Computed values

Formula & System & Theory & Remark & Result \\
\hline
aqueous-phase ligand substitution step [Zr(H₂PO₄)(OH)(H₂O)₆]²⁺ + H₃PO₄ ⇄ [Zr(H₂PO₄)₂(H₂O)₆]²⁺ + H₂O & ligand, in any protonation state: phosphate & PBE0-D3(BJ)/SMD//B3LYP-D4 with 12 explicit outer waters & not checked against measurements, and ωB97M-V/SMD's mean absolute error on binding constants is 2.5 log units & decimal logarithm of the equilibrium constant K at 25 °C 2.1 \\
the aqueous equilibrium [Sb(OH)6]⁻ + C2H5NO2 ⇌ [Sb(C2H4NO2)(OH)5]⁻ + H2O & ligand, in any protonation state: glycinate & PBE0-D3(BJ)/SMD//B3LYP-D4 with no outer waters & not checked against measurements, and ωB97M-V/SMD's mean absolute error on binding constants is 9.3 log units & decimal logarithm of the equilibrium constant K at 25 °C -1.1 \\
the aqueous equilibrium [TaO(OH)4(H2O)]⁻ + C2H4O3 ⇌ [Ta(C2H2O3)(OH)4]⁻ + 2 H2O & ligand, in any protonation state: glycolate & PBE0-D3(BJ)/SMD//B3LYP-D4 with 12 explicit outer waters & not checked against measurements, and ωB97M-V/SMD's mean absolute error on binding constants is 2.5 log units & decimal logarithm of the equilibrium constant K at 25 °C 11.1 \\
formation of [Ge(H₃SiO₄)₂(OH)₃(H₂O)]⁻ from [Ge(H₃SiO₄)(OH)₄]⁻ and H₄SiO₄ in water & ligand, in any protonation state: silicate & PBE0-D3(BJ)/SMD//B3LYP-D4 with 12 explicit outer waters & not checked against measurements, and ωB97M-V/SMD's mean absolute error on binding constants is 2.5 log units & decimal logarithm of the equilibrium constant K at 25 °C -0.2 \\
aqueous ligand exchange reaction [Hf(OH)₆]²⁻ + C₆H₅NO₂ → [Hf(C₆H₄NO₂)(OH)₅]²⁻ + H₂O & ligand, in any protonation state: picolinate & r²SCAN-D4/SMD//B3LYP-D4 with no outer waters & not checked against measurements, and ωB97M-V/SMD's mean absolute error on binding constants is 9.3 log units & decimal logarithm of the equilibrium constant K at 25 °C 6.0 \\
conversion of [CrO₂(OH)₂] to [CrO₃(C₂H₅NO₂)] in water with uptake of C₂H₅NO₂ and release of H₂O & ligand, in any protonation state: glycinate & DLPNO-CCSD(T)/CBS//B3LYP-D4 plus ωB97M-V/SMD solvation with no outer waters & not checked against measurements, and ωB97M-V/SMD's mean absolute error on binding constants is 9.3 log units; a large T1 diagnostic & decimal logarithm of the equilibrium constant K at 25 °C 6.8 \\
complexation of aqueous Hf(OH)₄(H₂O)₂ by C₄H₆O₄ to form Hf(C₄H₄O₄)(OH)₂(H₂O)₂ plus 2 H₂O & ligand, in any protonation state: succinate & ωB97M-V/SMD//B3LYP-D4 with no outer waters & not checked against measurements, and ωB97M-V/SMD's mean absolute error on binding constants is 9.3 log units & decimal logarithm of the equilibrium constant K at 25 °C 7.6; standard Gibbs energy of reaction (ΔrG°) at 25 °C -43.3 kJ mol⁻¹ \\
the aqueous equilibrium [TeO(C2O4)(OH)3]⁻ + C2H2O4 ⇌ [TeO(C2HO4)2(OH)3]⁻ & ligand, in any protonation state: oxalate & r²SCAN-D4/SMD//B3LYP-D4 with no outer waters & not checked against measurements, and ωB97M-V/SMD's mean absolute error on binding constants is 9.3 log units & decimal logarithm of the equilibrium constant K at 25 °C -7.1 \\